DFT results

Formula & Symmetry & Theory & Bulk modulus [GPa] & experiment \\
\hline
SnV2O6 & P-31m & r²SCAN & 225 & - \\
ScAsS & Pnma & r²SCAN & 96 & - \\
SrTe3O8 & P42/m & r²SCAN & 97 & - \\
Sb4O5I2 & P2_1/c & r2SCAN+D4 & 34 & - \\
HfRuGa & P-62m & GGA-PBEsol & 193 & - \\
YAuSb & P6_3/mmc & r²SCAN & 79 & - \\
Mg4AuHg & Pmc2_1 & r²SCAN & 59 & - \\
niobium(II) sulfide & P-6m2 & GGA-PBEsol & 199 & - \\
Ag2GeSeS2 & Cmc2_1 & r²SCAN & 55 & - \\
Li2LaTa2O7 & I4/mmm & r²SCAN & 115 & - \\
Ba2TiSi2O8 & P4bm & r²SCAN & 90 & bulk modulus 77.6 GPa (fresnoite, 298 K, adiabatic) \\
Bi2MgMnO6 & C2/c & r2SCAN+U & 122 & - \\